We ran r2SCAN ΔSCF on r2SCAN+rVV10 geometries on a surface Pd atom (bonded to 9 Pd, and to N of the adsorbate; 0.1 Å above the adsorbate-free surface's top heavy atom; one of 2 alike) beside the adsorbed product of the step NH3 → NH2* + H* (NH3 dissociates at a bond to H) on bare Pd(111) (coverage 0.95 per nm²) (remark: the product may have lower forms) and found that its binding energy of the Pd 3d5/2 photoemission line (zero at the Fermi level, calibrated using one measured line) is 335.51 eV, its Pd 3d5/2 binding energy shift relative to the substrate peak is 0.42 eV, its initial-state component of the Pd 3d5/2 binding energy shift with respect to the substrate line is 0.31 eV and its final-state relaxation term in BE(Pd 3d5/2) − BE(substrate Pd 3d5/2) is 0.11 eV.